DFT results

formula & symmetry & functional & remark & result \\
\hline
InScO₃ & R32, rhombohedral & HSEsol & - & theoretical minimum direct band gap 4.441 eV \\
WC-type NbN & - & DFT-PBEsol & without LO-TO splitting & maximum zone-center phonon frequency (no LO-TO splitting) 548 cm⁻¹ \\